rVV10 predicts that C2H6Zn (P21/c) (at 1.5 GPa) has a volume of 8.6 Å³/atom.

SOGGA11 predicts that AlPt2Si2 (C2/m) has a density of states within about 0.2 eV of the Fermi level of 0.248 states/eV per atom.

r2SCAN meta-GGA predicts that RhSn₂ (Fm3̄m) has a density of 8.818 g/cm³, a mean distance to the nearest neighbour of 2.751 Å, a lattice constant a of 6.353 Å and a mean distance from the Rh site to its 8 nearest neighbours of 2.751 Å. When RhSn2 (CoGe2 type) is measured, the density is 9.39 g/cm³ (low-temperature form).

LDA+SOC gives Pd₃Al (I4/mcm) a formation energy of -0.67 eV/atom.

PBEsol+D3(BJ) gives γ-GeSi₂N₄ a volume of 8.7 Å³/atom.

HSE12s gives Ca₂ZnSn (P4/mmm) a lowest optical phonon at the zone centre (negative if imaginary) of 38.07 cm⁻¹.

PET-MAD-S 1.6 (machine-learned potential) gives MgCd₃Te₃S (Cm) a transverse speed of sound in a polycrystal of 1.695 km/s and an elastic Debye temperature of 178.6 K.

r2SCAN meta-GGA gives α-cristobalite GaPO₄ a bulk modulus of 17 GPa.

DFT-LDA gives Sc₃NiZn₂ (P4/mmm) a density of states within about 0.2 eV of the Fermi level of 0.801 states/eV per atom.

PET-MAD-S 1.6 (machine-learned potential) predicts that TiIn₃ (I4/mmm) has a bulk modulus of 71 GPa.

HSE06 hybrid DFT gives MnSi₂ (P4/mmm) a transverse speed of sound in a polycrystal of 4.296 km/s and an elastic Debye temperature of 611.9 K.

HSE12s gives Ag₂HgGeS₃Se (Cm) an elastic Debye temperature of 206.4 K.

optB88-vdW predicts that InGa₂B₂As₅ (Imm2) has a hole mass (harmonic mean over directions) of 0.089 m_e.

BLYP predicts that BaPbF6 (R-3) has a computed smallest direct gap of 3.462 eV.

DFT (PBEsol) gives AgGaGeSe₄ (I4̄) (uniaxial [100] strain of -1.2%) a lowest optical phonon at the zone centre (negative if imaginary) of 50.97 cm⁻¹.

r2SCAN meta-GGA gives Ac₂SeSBr₂ (P4̄m2) (+0.5% equibiaxial strain in (001)) a volume of 33.6 Å³/atom.

DFT (PBEsol) gives TiMo₅Al₂C₄ (P3m1) a volume of 12.2 Å³/atom.

DFT (PBEsol) gives AlInGa₂N₂As₂ (Pm) (+4.5% equibiaxial strain in (001)) a lowest optical phonon at the zone centre (negative if imaginary) of 78.14 cm⁻¹.

DFT-LDA gives Ba3La (Cmmm) a volume of 46.2 Å³/atom.

HSE06 hybrid DFT predicts that CaSn₂S₃ (I4/mmm) (uniaxial [100] strain of +0.5%) has a volume of 24.4 Å³/atom.

r2SCAN meta-GGA predicts that GeSi₄C₄Sn (I4̄) has a volume of 13.1 Å³/atom.

r²SCAN+D3(BJ) predicts that In₂Ga₂TeSe₂S (Cm) has a formation energy of -0.61 eV/atom.

optB88-vdW predicts that Rh₂Ni₂Mg₃In (Fmmm) (+3% equibiaxial strain in (100)) has a computed band gap of 0.00 eV.

r2SCAN meta-GGA predicts that Y₄Sn₂N (I4/mmm) has a formation energy of -1.17 eV/atom.

DFT (PBEsol) gives Nb₃Pd (Pm3̄n) a bulk modulus of 203 GPa.

HSE06 hybrid DFT gives AgAuSn₂ (P4/mmm) (remark: without LO-TO splitting) a highest zone-center phonon frequency of 99 cm-1.

DFT-LDA predicts that Sc₂O₂S (Immm) has a computed band gap of 2.55 eV.

r2SCAN meta-GGA gives CdY₂O₄ (Cmcm) a static dielectric constant of 29.1.

rev-vdW-DF2 predicts that Hf₂GeN (P6₃/mmc) has a volume of 15.2 Å³/atom.

DFT (PBEsol) predicts that SrAuIn₂Ge (I4mm) (remark: without LO-TO splitting) has a highest zone-center phonon frequency of 205 cm-1.

MACE-MPA-0 (machine-learned potential) gives Na₂Hf₃ZrN₆ (Cm) a transverse speed of sound in a polycrystal of 3.062 km/s and an elastic Debye temperature of 432.4 K.

Stillinger-Weber (force field) predicts that Cd₃Hg₂SeTe₄ (R3m) (-0.8% equibiaxial strain in (101̄0)) (remark: without LO-TO splitting) has a highest zone-center phonon frequency of 236 cm-1.